First-principles data

Task: estimate the HSE06 ΔSCF on r2SCAN+rVV10 geometries result for a P atom (bonded to 3 Cl) of intact adsorbed PCl3 on hydroxylated (1̄11) surface of monoclinic HfO₂ with 2.3 terminal and 2.3 bridging OH groups per nm² (at a coverage of 0.76/nm²) (remark: its lab check passed, but had no case like this; at best metastable, as a reacted form is lower; less sure, as electrons probably drifted into a level that the hole pulls down).
Answer: core-level P 2p3/2 binding energy (from the vacuum level of the adsorbate-free surface, calibrated to one measured line) 139.10 eV

Task: estimate the HSE06 ΔSCF on r2SCAN+rVV10 geometries result for a P atom (bonded to 3 O and C) of intact adsorbed BuPO3H2 on amorphous Al2O3 with 7.2 OH per nm² (coverage 0.45 per nm²) (remark: its lab check passed, but had no case like this; one small patch, and a learned potential made the glass; the surface is metastable, as it has a lower form).
Answer: core-level P 2p3/2 binding energy (from the vacuum level of the adsorbate-free surface, calibrated to one measured line) 139.31 eV

Q: What does PBEsol ΔSCF on r2SCAN+rVV10 geometries give for a surface P atom (bonded to 3 In, and to Ti of the adsorbate; 0.3 Å below the adsorbate-free surface's top heavy atom) beside the adsorbed product of the step TiCl4 → TiCl3* + Cl* on clean (110)-oriented InP surface (at a coverage of 0.68/nm²) (remark: its lab check passed, but had no case like this; the product may have lower forms)?
A: The core-level P 2p3/2 binding energy (from the vacuum level of the adsorbate-free surface, calibrated to one measured line) is 133.79 eV and the core-level P 2p3/2 binding-energy shift (relative to the substrate's own line) is 0.28 eV.

Task: estimate the r2SCAN ΔSCF on r2SCAN+rVV10 geometries result for a P atom (bonded to 3 F, and to Cu of the surface) of intact adsorbed PF3 on adsorbate-free Cu (111) facet (at a coverage of 1.14/nm²) (remark: its lab check passed, but had no case like this).
Answer: core-level P 2p3/2 binding energy (from the Fermi level, calibrated to one measured line) 134.00 eV

Q: What does PBEsol ΔSCF on r2SCAN+rVV10 geometries give for a P atom (bonded to 3 Cl, and to 2 Si of the surface) of intact adsorbed PCl3 on clean NiSi(010) (Pnma setting, b the shortest axis) (at a coverage of 0.89/nm²) (remark: its lab check passed, but had no case like this; the thin slab distorts; the surface is metastable, as it has a lower form; at best metastable, as a reacted form is lower)?
A: The core-level P 2p3/2 binding energy (from the Fermi level, calibrated to one measured line) is 130.95 eV.

Task: estimate the HSE06 ΔSCF on r2SCAN+rVV10 geometries result for a P atom (in C4H11O3P; bonded to 3 O and C) of reacted BuPO3H2 (bonded to the surface, from which Cl came loose) on silicon (100) surface in the 2×1 reconstruction with one chlorine atom bonded to each dimer atom (at a coverage of 0.42/nm²) (remark: its lab check passed, but had no case like this; other products may be lower).
Answer: core-level P 2p3/2 binding energy (from the vacuum level of the adsorbate-free surface, calibrated to one measured line) 140.30 eV

Q: What does r2SCAN ΔSCF on HSE06 geometries give for an added P atom (bonded to 1 O at 1.69 Å and 2 Ge at 2.40 to 2.44 Å; 0.3 Å into the Ge from the interface) at a Ge dangling bond (backed by two Ge and one O) with P in place of the Ge (charge 0; 0.3 Å into the Ge from the interface) in a stack of HfO2 on Ge(001) (remark: atoms' shifts narrowly missed their lab check; one small model of the interface; includes a wider rearrangement of the stack)?
A: The core-level P 2p3/2 binding energy (from the valence band maximum of Ge, calibrated to one measured line) is 130.18 eV.